Formula, System, Functional, Remark, Transition level above valence band of amorphous In2O3 (+1/0) [eV], Transition level above valence band of amorphous In2O3 (0/-2) [eV]
oxygen interstitial close to the amorphous HfO₂/amorphous In₂O₃ interface, "0.0 Å into the amorphous HfO2 from interface 1, bonded to 1 Hf + 2 O at charge +2, bonded to 2 Hf + 1 In at charge -2", HISS, one site in one model; the same calculation in HSE06 missed its lab check, 1.43, 2.37